{"formula": "Mn1 Pt1 Zn1", "sg": "Imm2", "xc": "r²SCAN", "total magnetic moment per atom [μB/atom]": 0.0}
{"formula": "Ru1 Zr5", "sg": "P4/mmm", "xc": "r²SCAN", "average volume per atom [Å³/atom]": 21}
{"formula": "Br6 Cs2 W1", "sg": "Fm3̄m", "xc": "r2SCAN+U+rVV10", "average Bader volume per Cs atom [Å^3]": 36.5, "average Bader volume per W atom [Å^3]": 14.4, "average Bader volume per Br atom [Å^3]": 36.1}
{"formula": "C1 Cr3 Ga1", "sg": "Cmcm", "xc": "r²SCAN", "number of electrons in occupied 3d states per Cr atom": 5.0, "chromium 3d band centre (filled states only, Fermi level at zero) [eV]": -2.29, "number of electrons in occupied 4s states per Ga atom": 1.1, "gallium 4s band centre (filled states only, Fermi level at zero) [eV]": -7.17, "number of electrons in occupied 4p states per Ga atom": 2.4, "gallium 4p band centre (filled states only, Fermi level at zero) [eV]": -3.25}
{"formula": "Al1 F3", "sg": "Im3̄", "xc": "r²SCAN", "distance to the convex hull [meV atom⁻¹]": 0.0, "cohesive energy [eV per atom]": 5.42, "crystallographic density Dx [g/cm^3]": 3.16, "observed": "Al1 F3 (R-3c): cohesive energy = 5.35 eV per atom (heats of formation), density = 3.197 g/cm³ (293 K)"}
{"formula": "N4 Pu2 Th1", "sg": "Cmcm", "xc": "r²SCAN", "formation energy from the elements [eV per atom]": -1.6}
{"formula": "SrAm2(PO4)2", "sg": "R-3m", "xc": "r2SCAN shifted to the HSE06 gap", "calculated onset–gap separation (E_onset − E_gap) [eV]": 0.28, "photon energy hν at the 10 per micron onset of direct absorption [eV]": 3.00, "α_direct at λ = 589 nm [per μm]": 0.00, "η_max of an ideal 0.5 μm thick solar cell (direct transitions only) [%]": 6.3}
{"formula": "Ga3 Ho1 Ru1", "sg": "Pm3̄m", "xc": "r²SCAN", "average Ho Bader charge [e]": 1.50, "average Ru Bader charge [e]": -1.00, "average Ga Bader charge [e]": -0.17}
{"formula": "Ba2 Mn1 Pu1 S5", "sg": "Cmc2₁", "xc": "r2SCAN+rVV10 shifted to the HSE06 gap", "long-wavelength refractive index": 2.52, "optical permittivity ε_opt": 6.35, "optical constant n at 589 nm": 2.45, "double refraction at long wavelengths": 0.248, "birefringence Δn at 589 nm": 0.423, "photon energy hν at the 1 per micron onset of direct absorption [eV]": 1.31}
{"formula": "Sc4Ni3Ru", "sg": "P4/mmm", "xc": "r²SCAN", "absorption cross section per unit volume of a small sphere in water from 400 to 700 nm [μm²/μm³]": 18, "absorption cross section per unit volume of a small sphere in water from 700 to 1350 nm [μm²/μm³]": 7.7}
{"formula": "Ge2 Na4 Pb1 Te6", "sg": "C2", "xc": "r2SCAN+rVV10", "average Bader volume per Na atom [Å^3]": 10.4, "average Bader volume per Pb atom [Å^3]": 28.3, "average Bader volume per Ge atom [Å^3]": 19.6, "average Bader volume per Te atom [Å^3]": 49.2}
{"formula": "Al3 Co1 Ni2 Zr3", "sg": "P6̄2m", "xc": "r²SCAN", "single-crystal elastic constant C11 [GPa]": 230, "single-crystal elastic constant C12 [GPa]": 86.2, "single-crystal elastic constant C13 [GPa]": 133, "single-crystal elastic constant C33 [GPa]": 176, "single-crystal elastic constant C44 [GPa]": 91.7}